Computed values

Within rev-vdW-DF2, Ge2BiGaS5 [P3m1] is found to have a formation enthalpy of -0.44 eV per atom.
Within PBE+D4, Al2PAs [R3m] (ε_[11-20] = +0.75%, uniaxial) is found to have a ΔE vs. the undeformed cell of 0.440 meV per atom and a uniaxial stress (+ tensile, − compressive) of 0.879 GPa.
ZnPbS2 [P4/mmm] was studied in PET-OMat-S (machine-learned potential) (remark: without LO-TO splitting), where its maximum zone-center phonon frequency (no LO-TO splitting) equals 213 cm⁻¹.
Within r2SCAN, NbH [I4/mmm] (-1.5% biaxial strain in the (001) plane) is found to have a minimum optical phonon frequency ω_min at the Γ point (imaginary modes negative) of 397.0 cm⁻¹.
Pb2TeSe5 [C2/c] was studied in MACE-MPA-0 (machine-learned potential), where its polycrystalline shear modulus in the Voigt-Reuss-Hill approximation equals 9.68 GPa, its Young's modulus E in the Hill approximation equals 26.22 GPa, its Poisson's ratio (Voigt–Reuss–Hill average) equals 0.354, its longitudinal sound velocity v_l (polycrystalline) equals 2.580 km s⁻¹, its transverse acoustic velocity v_T in polycrystalline form equals 1.225 km s⁻¹ and its Debye temperature Θ_D from the average sound velocity equals 131.8 K.
CaBe2CS [P3m1] was studied in revPBE, where its cell volume per atom equals 13.3 Å^3/atom.
Within LDA, Ge2Sc2Te5 [P-3m1] is found to have a cell volume per atom of 27.1 Å^3/atom.
GaAl2InO6 [R3] was studied in LDA, where its formation enthalpy equals -2.75 eV per atom.
Ti3HfN4 [Pm-3m] was studied in PBE, where its cell volume per atom equals 10.2 Å^3/atom.
Within PBEsol, B2 AlRh [Pm-3m] is found to have a crystal density of 8.214 g cm⁻³, an average nearest-neighbor distance ⟨d_NN⟩ of 2.574 Å, an a-axis lattice constant of 2.972 Å and an average nearest-neighbor distance at the 8-coordinate Rh site of 2.574 Å. When AlRh (Pm-3m) is measured, the density is 8.1 g/cm³ (X-ray) and a = 2.986 Å (CsCl type).
Within PBE, hcp Ag [P6_3/mmc] (biaxially strained by -1.2% in the (0001) plane) is found to have a minimum optical phonon frequency ω_min at the Γ point (imaginary modes negative) of 61.73 cm⁻¹.
Within PBE, Ba2CsAsCl2 [P-6m2] is found to have an incompressibility of 21 GPa.
Ga2YLuO6 [Imm2] was studied in r2SCAN, where its crystal density equals 7.594 g cm⁻³, its average nearest-neighbor distance ⟨d_NN⟩ equals 2.008 Å, its a-axis lattice constant equals 5.326 Å, its b-axis lattice constant equals 7.709 Å, its lattice parameter c equals 5.319 Å and its average nearest-neighbor distance at the 6-coordinate Ga site equals 1.972 Å.
Within r2SCAN, CuTiO2 [R-3m] is found to have a calculated bandgap energy of 0.00 eV.
Within rev-vdW-DF2, B2NP [C2/m] is found to have a cell volume per atom of 12.2 Å^3/atom.
Within EAM (force field), Mo2Ta [P-3m1] is found to have an incompressibility of 245 GPa.
Within PBEsol, a freestanding sheet of GeSb2SeTe3 (-1% uniaxial strain along the shortest lattice vector) (remark: doubtful: the k-points may have missed a band edge, or a crossing of bands) is found to have an ionization energy of 4.95 eV.
Au6KRbS4 [Cm] was studied in PBEsol+D3(BJ) (remark: doubtful: it includes the strain energy of another functional's geometry), where its formation enthalpy equals -0.18 eV per atom.
Sc2CO [P-6m2] was studied in LDA, where its calculated bandgap energy equals 0.00 eV.
Y4AsO4Cl [P2/m] (ε_[010] = +0.5%, uniaxial) was studied in GLLB-SC, where its calculated bandgap energy equals 2.46 eV.
Ru3TiO8 [Immm] (+1.6% biaxial strain in (001), no Poisson relaxation) was studied in r2SCAN (remark: doubtful), where its ΔE vs. the undeformed cell equals 10.37 meV per atom.
1H-AlCaSi [P-6m2] (biaxially strained by +1% in the (0001) plane) was studied in PBE (remark: without LO-TO splitting), where its maximum zone-center phonon frequency (no LO-TO splitting) equals 427 cm⁻¹.
Zr4C3N [R-3m] (biaxially strained by +0.8% in the (10-10) plane) was studied in PBE, where its a-axis lattice constant equals 3.313 Å, its lattice parameter c equals 32.68 Å, its crystal density equals 6.616 g cm⁻³, its average nearest-neighbor distance ⟨d_NN⟩ equals 2.320 Å, its smallest first-neighbour distance of zirconium equals 2.297 Å and its distance from Zr to its farthest first-shell neighbor equals 2.399 Å.
Within PBEsol, K2Hf2O5 [Pnna] (-2.25% biaxial strain in the (001) plane) is found to have an a-axis lattice constant of 5.651 Å, a b-axis lattice constant of 10.40 Å, a lattice parameter c of 8.866 Å, a crystal density of 6.565 g cm⁻³, an average nearest-neighbor distance ⟨d_NN⟩ of 2.127 Å and a smallest first-neighbour distance of potassium of 2.499 Å.
L12 Al3Y was studied in LDA, where its DOS within ~0.2 eV of E_F equals 0.288 states/eV per atom, its mean carrier speed at the Fermi energy equals 8.325 10⁵ m/s, its polycrystalline shear modulus in the Voigt-Reuss-Hill approximation equals 69.34 GPa, its Young's modulus E in the Hill approximation equals 163.1 GPa, its elastic modulus C11 equals 175.2 GPa and its elastic modulus C12 equals 38.43 GPa.
Within r2SCAN, TiSnSr2O6 [P4/mmm] is found to have a crystal density of 5.714 g cm⁻³, an average nearest-neighbor distance ⟨d_NN⟩ of 2.138 Å, an a-axis lattice constant of 5.638 Å, a lattice parameter c of 4.002 Å and an average nearest-neighbor distance at the 6-coordinate Sn site of 2.027 Å.
Mo2Ta3 [Fmmm] was studied in TPSS, where its calculated bandgap energy equals 0.00 eV.
β-CuCl was studied in PBEsol, where its a-axis lattice constant equals 3.720 Å, its lattice parameter c equals 6.196 Å, its crystal density equals 4.428 g cm⁻³ and its average nearest-neighbor distance ⟨d_NN⟩ equals 2.275 Å. Measurements on CuCl (P63mc) find a = 3.91, c = 6.42 Å (wurtzite, 298 K). Measurements on CuCl (F-43m) find a density of 4.15 g/cm³.
Within PBE+U, Ti2NiCoO6 [R3] is found to have a net spin moment of 0.00 μB/atom.
Na3RbO2 [P-3m1] (using the RbAg3O2 cell parameters) was studied in LDA (remark: doubtful: the gap is so narrow that the bands may be inverted), where its hole effective mass (harmonic mean over directions) equals 0.687 m_0.
Within PET-OMAD-S (machine-learned potential), Zn3Cd3S5Te [P3m1] is found to have a minimum optical phonon frequency ω_min at the Γ point (imaginary modes negative) of 20.21 cm⁻¹.
Zr5Al2C3 [R-3m] was studied in PBEsol, where its crystal density equals 5.599 g cm⁻³, its average nearest-neighbor distance ⟨d_NN⟩ equals 2.425 Å, its a-axis lattice constant equals 3.303 Å, its lattice parameter c equals 51.44 Å and its mean distance between the Zr site and its first-shell neighbors equals 2.297 Å.